Simulation summary

PBEsol run on ordered LaPd2Sb1.5As0.5 (space group P-4m2, #115), neutral La vacancy, supercell size: 30 atoms finished: electronic density of states near the Fermi level (within about 0.4 eV) = 0.456 states/eV per atom
rev-vdW-DF2 run on FeNi6Ge (space group P4/mmm), neutral Ni vacancy (next to 4 Fe and 8 Ni), 32-atom cell finished: electronic density of states near the Fermi level (within about 0.4 eV) = 0.884 states/eV per atom, spin polarization P close to the Fermi level = -29.54 %, total spin magnetic moment of the cell = 20.2 Bohr magnetons, largest atomic spin magnetic moment = 2.887 Bohr magnetons